{"formula": "GaB4As3PSb", "sg": "P1, triclinic", "xc": "GGA-PBEsol", "calculated band-gap energy [eV]": 0.81}
{"formula": "UReB3", "sg": "P6_3/mmc, hexagonal", "case": "+2.4% [11-20] uniaxial strain", "xc": "WC", "calculated band-gap energy [eV]": 0.00}
{"formula": "PtFe6Ni7", "sg": "P4/mmm, tetragonal", "xc": "PBEsol+DMFT", "calculated band-gap energy [eV]": 0.00}
{"formula": "TlSeS", "sg": "P2_1/c, monoclinic", "xc": "HSE", "calculated band-gap energy [eV]": 1.44}
{"formula": "monoclinic AlNbO4", "xc": "r²SCAN", "calculated band-gap energy [eV]": 4.04}
{"formula": "AgHgAl2O4", "sg": "P-6m2", "case": "on the lattice of AgAuAl2O4", "xc": "r²SCAN", "calculated band-gap energy [eV]": 0.00}
{"formula": "bromoform (CHBr3)", "sg": "P6_3, hexagonal", "xc": "HSE06+D3", "calculated band-gap energy [eV]": 5.23}
{"formula": "Pd7Cd", "sg": "Fm-3m, cubic", "case": "(110)-plane biaxial strain: +2.4%, cell clamped out of plane", "xc": "HSE", "calculated band-gap energy [eV]": 0.00}